When Nb<sub>2</sub>Ti<sub>5</sub>C<sub>3</sub>N<sub>4</sub> (R3m) (at 16 GPa) is calculated with PBE, the change in volume is -5.130 %.
We ran PBE on LaLuO<sub>3</sub> (lanthanum lutetium oxide) (P3m1) and found that its formation energy is -3.48 eV per atom.
When Cr<sub>4</sub>InAgSe<sub>8</sub> (F-43m) ((111) biaxial strain, ε = -2.25%) is calculated with PBEsol, the density of states within about 0.4 eV of the Fermi level is 0.130 states/eV per atom, the spin polarisation near the Fermi level is 44.63 %, the largest spin moment on one atom is 2.771 μB, the energy relative to the unstrained cell is 8.619 meV/atom and the mean in-plane stress, positive in tension is -2.837 GPa.
When MoWS<sub>3</sub>Se (P3m1) ((0001) biaxial strain, ε = +2.4%) is calculated with PET-OMat-S+D3(BJ) (machine-learned potential), the energy relative to the unstrained cell is 15.79 meV/atom and the mean in-plane stress, positive in tension is 5.674 GPa.
We ran PBEsol on Ag<sub>5</sub>SbS<sub>4</sub> (Cmc2<sub>1</sub>) and found that its mean electron effective mass is 0.19 electron masses.
We ran MACE-MPA-0 (machine-learned potential) on Cs6AuCuO2 (P-6m2) (-1% biaxial strain in the (0001) plane) and found that its volume is 38.8 Å³ per atom.
When NiPd<sub>2</sub>Ge<sub>2</sub>Si (P-4m2) ((001) biaxial strain, ε = -2.4%) is calculated with PBEsol, the density of states within about 0.2 eV of the Fermi level is 0.284 states/eV per atom, the energy relative to the unstrained cell is 13.29 meV/atom and the mean in-plane stress, positive in tension is -6.138 GPa.
When ZrCo<sub>6</sub>SiGe<sub>5</sub> (P6mm) ((0001) biaxial strain, ε = -3%) is calculated with LDA (remark: doubtful: the average over energy may be far from the value at the Fermi level itself, and can even change the other way), the density of states within about 0.4 eV of the Fermi level is 0.702 states/eV per atom.